Simulation summary

Within r²SCAN+rVV10, the etch step (*NH)2(*O)Si(OH) + HF(g) + HF(g) → (*NH)2(*O)SiF + HF(g) + H2O(g) (HF replacing OH, with a second HF as the proton's relay) on amorphous Si2N2O with 1.7 NH2, 3.4 OH and 3.4 NH per nm² (at the Si that starts bonded to O at 1.62, O at 1.66, N at 1.70 and N at 1.73 Å, whose 1.62 Å bond breaks, 1.18 nm² cell) (remark: not checked against measurements; one patch of a glass that a learned potential made; one site of one small amorphous model; the surface is metastable, as it has a lower form) is found to have a total adsorption energy of the two co-adsorbed reactants (negative for exothermic adsorption) of -1.78 eV.

The reaction O-Si(OEt)3* + H2O + H2O → O-Si(OH)(OEt)2* + EtOH + H2O (co-reactant's ligand exchange; following O-H* + Si(OEt)4 → O-Si(OEt)3* + EtOH; the grafted Si is bonded to one O of the surface) on α-cristobalite SiO₂(101) surface with a single-silanol density of 4.9 nm⁻² (1.63 nm² cell) was studied in ωB97M-V//r²SCAN+rVV10 with a CCSD(T) cluster correction (remark: not checked against measurements), where its E_coads of both molecules before reaction, negative = bound equals -1.12 eV, its energy of the separated products relative to the separated reactants equals 0.25 eV, its E_rxn with the gaseous product still adsorbed, relative to the separated reactants equals -0.37 eV and its energy required to desorb both gaseous products equals 0.62 eV.

Within ωB97M-V//r²SCAN+rVV10 with a CCSD(T) cluster correction, the etch step (*N)SiF3 + HF(g) + HF(g) → *NH + HF(g) + SiF4(g) (HF breaking the last Si-N back bond, with a second HF as the proton's relay; once the site has reacted with 2 HF; the site also has a dative bond) on β-Si₃N₄(0001) terminated with 6.0 NH₂/nm² and 6.0 NH/nm² (1.50 nm² cell) (remark: not checked against measurements; a proton is already shared or passed in the adsorbed state; other bonds change too; the reference surface relaxed to a lower form) is found to have a total adsorption energy of both molecules before reaction, negative if bound of -1.43 eV.

Within ωB97M-V//r²SCAN+rVV10 with a CCSD(T) cluster correction, the etch step (*Ge)SiF3 + HF(g) + H2O(g) → *GeH + H2O(g) + SiF4(g) (HF breaking the last Si-Ge back bond, with H2O as the proton's relay; once the site has reacted with 2 HF) on Si₀.₅Ge₀.₅(100)-(2×1), with one H on each dimer atom (at a site where one Si atom starts bonded to F at 1.58, F at 1.59, F at 1.59, Ge at 2.37 Å, 1.22 nm² cell) (remark: not checked against measurements; one random arrangement of the alloy) is found to have a total adsorption energy of both molecules before reaction, negative if bound of -0.76 eV, a ΔE (separated reactants → separated products) of -1.38 eV, an energy change from the separated reactants to the products as adsorbed, desorption not included of -1.88 eV and an E_des of both gaseous products of 0.50 eV.

Within r²SCAN+rVV10, the etch step *Hf + *OH + HF(g) + HF(g) → *Hf-F + HF(g) + H2O(g) (HF turning OH into H2O, with a second HF as the proton's relay) on hydroxylated monoclinic HfO₂(001), with 7.6 bridging OH per nm² (1.06 nm² cell) (remark: not checked against measurements) is found to have a total adsorption energy of both molecules before reaction, negative if bound of -1.43 eV, a ΔE (separated reactants → separated products) of 0.20 eV, an energy of reaction at the most favorable site found, from isolated reactants to desorbed products of -0.46 eV and an energy change from the separated reactants to the products as adsorbed, desorption not included of -1.85 eV.

Within HSE06-D3(BJ)//r²SCAN+rVV10, the etch step (*Ge)GeH(OH)2 + HF(g) + H2O(g) → *GeH + GeHF(OH)2(g) + H2O(g) (HF breaking the last Ge-Ge back bond, with H2O as the proton's relay) on (111)-oriented germanium in which every top surface atom carries one H atom (1.25 nm² cell) (remark: not checked against measurements) is found to have a total adsorption energy of the two co-adsorbed reactants (negative for exothermic adsorption) of -1.10 eV, a ΔE_rxn with reactants and products at infinite separation of 0.11 eV, an energy of reaction from infinitely separated reactants to surface-bound products prior to desorption of -0.47 eV and an energy required to desorb both gaseous products of 0.58 eV.

Within r²SCAN+rVV10, the etch step (*Si)3Si(OH) + H2O(g) + NH3(g) → (*Si)2Si(OH)2 + *SiH + NH3(g) (H2O breaking the Si-Si back bond, with NH3 as the proton's relay) on (111)-oriented silicon in which every top surface atom carries one H atom (1.15 nm² cell) (remark: not checked against measurements) is found to have a total adsorption energy of the two co-adsorbed reactants (negative for exothermic adsorption) of -1.00 eV, a ΔE_rxn with reactants and products at infinite separation of -0.19 eV, an energy of reaction from infinitely separated reactants to surface-bound products prior to desorption of -0.40 eV and a desorption energy of the gas-phase product of 0.21 eV.